{"compound": "trigonal LaSc2", "space_group": "No. 164", "method": "r2SCAN", "field gradient Vzz (La) [×10²¹ V/m²]": -16.1, "field gradient's asymmetry (La)": 0.00, "quadrupole coupling size (La) [MHz]": 80.4, "highest NQR line (La) [MHz]": 17.2}
{"compound": "ZrPtZn3", "space_group": "P21/m", "method": "r2SCAN", "field gradient Vzz (Zr) [×10²¹ V/m²]": 5.12, "field gradient's asymmetry (Zr)": 0.65, "quadrupole coupling size (Zr) [MHz]": 21.8, "highest NQR line (Zr) [MHz]": 6.11}
{"compound": "Ti4Nb4Ru", "space_group": "Fmmm", "method": "r2SCAN", "field gradient Vzz (Nb) [×10²¹ V/m²]": -4.53, "field gradient's asymmetry (Nb)": 0.88, "quadrupole coupling size (Nb) [MHz]": 35.1, "highest NQR line (Nb) [MHz]": 5.46, "field gradient Vzz (Ru) [×10²¹ V/m²]": 2.62, "field gradient's asymmetry (Ru)": 0.55}
{"compound": "cubic U4Re7Si6", "space_group": "No. 229", "method": "r2SCAN", "field gradient Vzz (Si) [×10²¹ V/m²]": 0.37, "field gradient's asymmetry (Si)": 0.00}
{"compound": "orthorhombic Na2AlF5", "space_group": "No. 63", "method": "r2SCAN", "field gradient Vzz (Na) [×10²¹ V/m²]": -0.67, "field gradient's asymmetry (Na)": 0.41, "quadrupole coupling size (Na) [MHz]": 1.69, "highest NQR line (Na) [MHz]": 0.869, "field gradient Vzz (Al) [×10²¹ V/m²]": 2.07, "field gradient's asymmetry (Al)": 0.14}
{"compound": "NaSiP", "space_group": "Cmcm", "method": "r2SCAN", "field gradient Vzz (Na) [×10²¹ V/m²]": 0.53, "field gradient's asymmetry (Na)": 0.47, "quadrupole coupling size (Na) [MHz]": 1.34, "highest NQR line (Na) [MHz]": 0.691, "field gradient Vzz (Si) [×10²¹ V/m²]": -1.22, "field gradient's asymmetry (Si)": 0.01}
{"compound": "monoclinic Mn2SiF8", "space_group": "No. 12", "method": "r²SCAN+U", "field gradient Vzz (Mn) [×10²¹ V/m²]": -3.77, "field gradient's asymmetry (Mn)": 0.90, "quadrupole coupling size (Mn) [MHz]": 30.1, "highest NQR line (Mn) [MHz]": 8.10, "field gradient Vzz (Si) [×10²¹ V/m²]": -1.98, "field gradient's asymmetry (Si)": 0.08}
{"compound": "orthorhombic Sc4Pd7Si2", "space_group": "No. 55", "method": "r2SCAN", "field gradient Vzz (Si) [×10²¹ V/m²]": -1.29, "field gradient's asymmetry (Si)": 0.79}
{"compound": "trigonal Na2LiRhH6", "space_group": "No. 164", "method": "r2SCAN", "field gradient Vzz (Na) [×10²¹ V/m²]": 1.35, "field gradient's asymmetry (Na)": 0.00, "quadrupole coupling size (Na) [MHz]": 3.40, "highest NQR line (Na) [MHz]": 1.70, "field gradient Vzz (Li) [×10²¹ V/m²]": -0.31, "field gradient's asymmetry (Li)": 0.00}
{"compound": "LaCoGeSi2", "space_group": "I4mm", "method": "r2SCAN", "field gradient Vzz (La) [×10²¹ V/m²]": 1.20, "field gradient's asymmetry (La)": 0.00, "quadrupole coupling size (La) [MHz]": 5.97, "highest NQR line (La) [MHz]": 1.28, "field gradient Vzz (Co) [×10²¹ V/m²]": -1.85, "field gradient's asymmetry (Co)": 0.00}
{"compound": "Hf2TaRu5B2", "space_group": "P4/mbm", "method": "r2SCAN", "field gradient Vzz (Hf) [×10²¹ V/m²]": 6.65, "field gradient's asymmetry (Hf)": 0.93, "quadrupole coupling size (Hf) [MHz]": 542, "highest NQR line (Hf) [MHz]": 105, "field gradient Vzz (Ta) [×10²¹ V/m²]": -2.65, "field gradient's asymmetry (Ta)": 0.00}
{"compound": "orthorhombic CsCe2Br7", "space_group": "No. 62", "method": "r²SCAN+U", "field gradient Vzz (Cs) [×10²¹ V/m²]": 3.34, "field gradient's asymmetry (Cs)": 0.11, "quadrupole coupling size (Cs) [MHz]": 0.277, "highest NQR line (Cs) [MHz]": 0.059}
{"compound": "hexagonal GdScH2Br4", "space_group": "No. 187", "method": "r²SCAN+rVV10", "field gradient Vzz (Gd) [×10²¹ V/m²]": 9.08, "field gradient's asymmetry (Gd)": 0.00, "quadrupole coupling size (Gd) [MHz]": 279, "highest NQR line (Gd) [MHz]": 139, "field gradient Vzz (Sc) [×10²¹ V/m²]": 1.64, "field gradient's asymmetry (Sc)": 0.00}
{"compound": "orthorhombic Sc2Cu3Ga", "space_group": "No. 69", "method": "r2SCAN", "field gradient Vzz (Ga) [×10²¹ V/m²]": 12.9, "field gradient's asymmetry (Ga)": 0.03, "quadrupole coupling size (Ga) [MHz]": 53.4, "highest NQR line (Ga) [MHz]": 26.7}
{"compound": "tetragonal Ti2Pd9Ge", "space_group": "No. 123", "method": "r2SCAN", "field gradient Vzz (Ti) [×10²¹ V/m²]": 0.28, "field gradient's asymmetry (Ti)": 0.00, "quadrupole coupling size (Ti) [MHz]": 1.65, "highest NQR line (Ti) [MHz]": 0.354}
{"compound": "tetragonal TaRh2Zn", "space_group": "No. 139", "method": "r2SCAN", "field gradient Vzz (Ta) [×10²¹ V/m²]": -3.51, "field gradient's asymmetry (Ta)": 0.00, "quadrupole coupling size (Ta) [MHz]": 269, "highest NQR line (Ta) [MHz]": 57.6, "field gradient Vzz (Rh) [×10²¹ V/m²]": 2.58, "field gradient's asymmetry (Rh)": 0.00}
{"compound": "YCuGeSe3", "space_group": "Cmcm", "method": "r2SCAN", "field gradient Vzz (Ge) [×10²¹ V/m²]": 1.21, "field gradient's asymmetry (Ge)": 0.23, "quadrupole coupling size (Ge) [MHz]": 5.75, "highest NQR line (Ge) [MHz]": 0.954}
{"compound": "orthorhombic BaPtAl4", "space_group": "No. 51", "method": "r2SCAN", "field gradient Vzz (Ba) [×10²¹ V/m²]": -6.52, "field gradient's asymmetry (Ba)": 0.87, "quadrupole coupling size (Ba) [MHz]": 37.2, "highest NQR line (Ba) [MHz]": 20.8}
{"compound": "tetragonal Ir2PdGa3", "space_group": "No. 123", "method": "r2SCAN", "field gradient Vzz (Pd) [×10²¹ V/m²]": 3.76, "field gradient's asymmetry (Pd)": 0.00, "quadrupole coupling size (Pd) [MHz]": 59.9, "highest NQR line (Pd) [MHz]": 18.0}
{"compound": "monoclinic FeHP2O7", "space_group": "No. 14", "method": "r²SCAN+U", "field gradient Vzz (Fe) [×10²¹ V/m²]": -4.00, "field gradient's asymmetry (Fe)": 0.27, "field gradient Vzz (H) [×10²¹ V/m²]": 2.90, "field gradient's asymmetry (H)": 0.07, "quadrupole coupling size (H) [MHz]": 0.200, "highest NQR line (H) [MHz]": 0.154}
{"compound": "CaPt2Al2", "space_group": "I4/mmm", "method": "r2SCAN", "field gradient Vzz (Ca) [×10²¹ V/m²]": 2.72, "field gradient's asymmetry (Ca)": 0.00, "quadrupole coupling size (Ca) [MHz]": 2.69, "highest NQR line (Ca) [MHz]": 0.576, "field gradient Vzz (Al) [×10²¹ V/m²]": -0.10, "field gradient's asymmetry (Al)": 0.00}
{"compound": "monoclinic NaTl3Th2Se6", "space_group": "No. 12", "method": "r²SCAN+rVV10", "field gradient Vzz (Na) [×10²¹ V/m²]": 0.57, "field gradient's asymmetry (Na)": 0.01, "quadrupole coupling size (Na) [MHz]": 1.44, "highest NQR line (Na) [MHz]": 0.722, "field gradient Vzz (Th) [×10²¹ V/m²]": 10.7, "field gradient's asymmetry (Th)": 0.41}
{"compound": "tetragonal MgXe2", "space_group": "No. 129", "method": "r²SCAN+rVV10", "field gradient Vzz (Mg) [×10²¹ V/m²]": 1.40, "field gradient's asymmetry (Mg)": 0.00, "quadrupole coupling size (Mg) [MHz]": 6.73, "highest NQR line (Mg) [MHz]": 2.02}
{"compound": "tetragonal Ti2VNi", "space_group": "No. 123", "method": "r2SCAN", "field gradient Vzz (Ti) [×10²¹ V/m²]": 1.30, "field gradient's asymmetry (Ti)": 0.00, "quadrupole coupling size (Ti) [MHz]": 7.78, "highest NQR line (Ti) [MHz]": 1.67, "field gradient Vzz (V) [×10²¹ V/m²]": 3.88, "field gradient's asymmetry (V)": 0.00}